1. ZnAlON in Pmc21: r2SCAN formation enthalpy -1.70 eV/atom
2. tetragonal C1 Mg2 Ni4 in I41/amd, tetragonal: r2SCAN formation enthalpy -0.12 eV/atom
3. tetragonal Al2 Bi1 P1 in I-42d, tetragonal: r2SCAN formation enthalpy -0.32 eV/atom
4. pyrochlore scandium digermanate: r2SCAN formation enthalpy -2.77 eV/atom